Computed values

At the r²SCAN+rVV10 level, GeH4 adsorbed on bare bixbyite-structured In2O3(111) (molecular adsorption, coverage 0.56 nm⁻²) (remark: at best metastable, as a reacted form is lower in r2SCAN+rVV10) shows a shortest adsorbate-surface H(ads)···In(surf) contact (non-bonded) of 2.55 Å and a largest change in germanium-hydrogen bond length on adsorption of 0.014 Å.